According to B2GP-PLYP-D3(BJ)//ωB97X-D3(BJ), the gas-phase DI process e⁻ + AlF(NH2)2 → 2e⁻ + AlF(NH2)⁺ + NH2 (remark: not checked against measurements) has a thermodynamic energy threshold E_thr at 0 K of 12.14 eV.
At the ωB97X-D3(BJ) level, the reactant complex of the gas-phase reaction Hf(CH3O)(MeCp)2(CH3) + SiH3OH → Hf(OSiH3)(MeCp)2(CH3) + CH3OH (singlet; second reactant: a molecular model of a lone silanol, in its smallest model; surface modeled: silica) shows a r_Hf–O (bond cleaved in the reaction) of 2.01 angstrom, a MBO(Hf–O) for the bond broken during the reaction of 0.83, a r_H–O (bond cleaved in the reaction) of 0.99 angstrom, a MBO(H–O) for the bond broken during the reaction of 0.87, a distance between the Hf and O atoms that become bonded in the reaction of 4.06 angstrom and a Mayer bond order of the Hf–O bond formed in the reaction of 0.03.